Calculated properties

Calculations on the reaction Sn(NH2)* + F* + NH3(g) → Sn(NH2)2* + HF(g) at a top Sn atom (originally bonded to 6 F) on SnF4(001) (1.65 nm² cell) with ωB97M-V//r²SCAN+rVV10 (remark: not checked against measurements) yield a reaction energy of the ligand's uptake of 0.09 eV. Calculations on sulfur replacing carbon paired with sulfur replacing carbon (SC–SC) in 4H-SiC (polytype 4H, total charge Q = +1, local symmetry Cs) with r²SCAN yield a ⟨d(S–Si)⟩ over 3 Si neighbors of the defect S of 2.158 Å and a net spin magnetic moment of 1 μB. Calculations on an Al vacancy near the interface of SiO2 on polar Al0.25Ga0.75N surfaces (d = 5.8 Å from interface 1 on the Al0.25Ga0.75N side, metal-polar Al0.25Ga0.75N (0001) contacting SiO2, 4×N coordination) with r²SCAN (remark: one site in one model; not converged with the cell's size; the same calculation in HSE06 missed its lab check) yield a U_eff = E(q+1) + E(q−1) − 2E(q) at q = -1 of 0.32 eV. Calculations on C on As's site next to Si on Ga's site in zinc-blende GaAs (F-43m) (charge 0, C3v symmetry, atom: the defect's Si, with 1 C and 3 As as neighbours) with r²SCAN yield an on-site force constant along the stiffest axis (all other atoms fixed) of 15.1 eV/Å², an on-site IFC (intermediate axis, other atoms fixed) of 10.9 eV/Å² and an on-site IFC (softest axis, other atoms fixed) of 10.9 eV/Å².